Computed values

DFT-r2SCAN run on NbV5Rh2 in P-4m2, No. 115 finished: elastic stiffness C11 = 429 GPa, elastic stiffness C12 = 127 GPa, elastic stiffness C13 = 130 GPa, elastic stiffness C33 = 416 GPa, elastic stiffness C44 = 87.0 GPa, elastic stiffness C66 = 88.0 GPa
DFT-r2SCAN run on Hf2TiNi3PdAs4 in Pm, No. 6 finished: elastic stiffness C11 = 214 GPa, elastic stiffness C12 = 105 GPa, elastic stiffness C13 = 93.0 GPa, elastic stiffness C22 = 226 GPa, elastic stiffness C23 = 107 GPa, elastic stiffness C33 = 264 GPa
DFT-r2SCAN run on FeIr4Zn2Sn in P4/mmm finished: elastic stiffness C11 = 382 GPa, elastic stiffness C12 = 133 GPa, elastic stiffness C13 = 189 GPa, elastic stiffness C33 = 332 GPa, elastic stiffness C44 = 126 GPa, elastic stiffness C66 = 64.1 GPa
r2SCAN+U run on LaMnF5 in C2/c, No. 15 finished: elastic stiffness C46 = -9.2 GPa
DFT-r2SCAN run on Cu3TaSe2S2 in Cmm2 finished: elastic stiffness C44 = 20.2 GPa, elastic stiffness C55 = 19.8 GPa, elastic stiffness C66 = 36.2 GPa
r2SCAN+rVV10 run on Ba4TeSe2S in Imma, No. 74 finished: elastic stiffness C11 = 67.9 GPa, elastic stiffness C12 = 37.0 GPa, elastic stiffness C13 = 13.0 GPa, elastic stiffness C22 = 67.9 GPa, elastic stiffness C23 = 12.8 GPa, elastic stiffness C33 = 92.2 GPa
DFT-r2SCAN run on ZrTi2Rh2In3 in Amm2 finished: elastic stiffness C11 = 180 GPa, elastic stiffness C12 = 88.9 GPa, elastic stiffness C13 = 87.2 GPa, elastic stiffness C22 = 218 GPa, elastic stiffness C23 = 110 GPa, elastic stiffness C33 = 214 GPa
DFT-r2SCAN run on TaFe2B in Cmcm, No. 63 finished: elastic stiffness C11 = 378 GPa, elastic stiffness C12 = 178 GPa, elastic stiffness C13 = 163 GPa, elastic stiffness C22 = 465 GPa, elastic stiffness C23 = 104 GPa, elastic stiffness C33 = 419 GPa
DFT-r2SCAN run on InSn5 in P-1, No. 2 finished: elastic stiffness C45 = 0.8 GPa, elastic stiffness C46 = 0.7 GPa, elastic stiffness C56 = -5.9 GPa
DFT-r2SCAN run on CoNi5 in C2/m, No. 12 finished: elastic stiffness C44 = 61.7 GPa, elastic stiffness C55 = 136 GPa, elastic stiffness C66 = 142 GPa, elastic stiffness C15 = -33.6 GPa, elastic stiffness C25 = 19.5 GPa, elastic stiffness C35 = 12.2 GPa
DFT-r2SCAN run on MgCu3Al2 in P4/mmm, No. 123 finished: elastic stiffness C11 = 128 GPa, elastic stiffness C12 = 97.1 GPa, elastic stiffness C13 = 97.0 GPa, elastic stiffness C33 = 136 GPa, elastic stiffness C44 = 97.7 GPa, elastic stiffness C66 = 79.2 GPa
DFT-r2SCAN run on ZrTi2Pd in P4/mmm finished: elastic stiffness C11 = 207 GPa, elastic stiffness C12 = 85.1 GPa, elastic stiffness C13 = 101 GPa, elastic stiffness C33 = 151 GPa, elastic stiffness C44 = 76.0 GPa, elastic stiffness C66 = 48.3 GPa